Computed values

| formula | symmetry | system | functional | remark | result |
|---|---|---|---|---|---|
| TiReSi | P-62m | +3% uniaxial strain along [0001] | optB88-vdW | - | V/N 14.7 Å³/atom |
| CoPdNi | P3m1 | - | EAM (force field) | - | bulk modulus B0 160 GPa |
| NiFe2Co | I4/mmm | - | r²SCAN | - | DOS near EF (about ±0.2 eV) 0.924 states/eV per atom; avg. Fermi velocity vF 3.219 10⁵ m/s; spin polarisation of the electronic states near the Fermi level -71.94 %; largest single-site spin moment (m_max) 2.832 μB |
| Ga3AlO6 | Cm | -0.5% (001) biaxial strain | GGA-PBEsol | - | V/N 10.2 Å³/atom |
| Hf2ZrNbO8 | P-42m | - | SevenNet-0 (machine-learned potential) | - | single-crystal elastic constant C44 26.46 GPa; Poisson's ratio from the Hill-averaged bulk and shear moduli 0.393; longitudinal wave speed cL in a polycrystal 5.173 km s⁻¹; aggregate shear-wave velocity VS 2.171 km s⁻¹; Debye characteristic temperature from elastic data 325.7 K |
| Al2PAs | R3m | - | GFN1-xTB (tight binding) | - | GH 33.58 GPa; Young's modulus (Voigt–Reuss–Hill average) 86.63 GPa; relative energy E_rel (reference: Cm structure) -3.45 meV atom⁻¹; Poisson's ratio from the Hill-averaged bulk and shear moduli 0.290; Vickers hardness (empirical model) 5.071 GPa; longitudinal wave speed cL in a polycrystal 6.056 km s⁻¹ |
| ScLaBiFeO6 | R3 | +2.4% (0001) biaxial strain | GGA-PBEsol | - | lattice constant a 5.792 Å; c lattice constant 13.50 Å; volumetric mass density 6.918 g cm⁻³; average nearest-neighbor distance 2.096 Å; min. O–1NN distance 1.961 Å; longest O bond length in the first coordination shell 2.404 Å |
| LiMnSeTe | Cm | uniaxial strain ε = +1.5% along [100] | GGA-PBEsol | - | V/N 24.2 Å³/atom |
| HgZnSeTe | P3m1 | lattice fixed to that of CdZnSeTe | HSE | - | calculated band gap 0.57 eV |
| Bi3SbTe6 | R3m | -3% (0001) biaxial strain | DFT-LDA | - | V/N 31.8 Å³/atom |
| Cs2RbTaO8 | I-42m | - | PW91 | doubtful | hole eff. mass (directional harmonic avg.) 5.545 m_0 |
| Pd2TeSeS2 | Pc | uniaxial strain ε = +3.6% along [001] | HSE | - | calculated band gap 1.39 eV |